DFT (r2SCAN) run on La2GaAl3 (R-3m) finished: total magnetic moment per atom = 0.0 Bohr magnetons per atom
DFT (PBEsol) run on intermetallic TiTa15Pt16Ga16 (I-43m, cubic) finished: total magnetic moment per atom = 0.0 Bohr magnetons per atom
r2SCAN+rVV10 run on lead tin telluride (PbSn2Te4) (R-3m, rhombohedral) finished: total magnetic moment per atom = 0.0 Bohr magnetons per atom
DFT (r2SCAN) run on lanthanum manganese oxide (La2Mn3O9) (P-3c1, trigonal) finished: total magnetic moment per atom = 0.0 Bohr magnetons per atom